r²SCAN+rVV10 predicts that C18H15Cl6NO5 in P1 has a distance to the next valence band of 0.49 eV. r²SCAN+rVV10 predicts that ordered In0.25Ga0.75Se in P6_3mc has a distance to the next valence band of 0.30 eV. r²SCAN predicts that NaCuCdSe2 in P2/c has a distance to the next valence band of 0.35 eV. r²SCAN+rVV10 predicts that Fr3AuS2 in R-3c has a distance to the next valence band of 0.00 eV. r²SCAN+rVV10 predicts that C26H36N2O4 in P-1 has a distance to the next valence band of 0.03 eV. r²SCAN predicts that Li4AlSbO6 in C2 has a distance to the next valence band of 0.10 eV. r²SCAN+rVV10 predicts that K2GeBr4 in Fdd2 has a distance to the next valence band of 0.04 eV. r²SCAN predicts that BaCu2GeS4 in P3_121 has a distance to the next valence band of 0.00 eV. r²SCAN predicts that KTlMgF4 in I4mm has a distance to the next valence band of 1.80 eV. r²SCAN+rVV10 predicts that C4H4O5N in P-1 has a distance to the next valence band of 0.25 eV. r²SCAN+rVV10 predicts that Rb2NdBiS4 in P2/m has a distance to the next valence band of 0.51 eV. r²SCAN+rVV10 gives K2BiInS4 in P2/m a distance to the next valence band of 0.62 eV.